| Compound | Symmetry | Functional | Remark | PbSn3Se4–PbSn3S4 mixing energy (Cmmm endmembers as reference) [meV per atom] |
|---|---|---|---|---|
| PbSn3Se3S | Amm2 | r2SCAN | doubtful: the cell and its end members may not have kept one structure | 0.089 |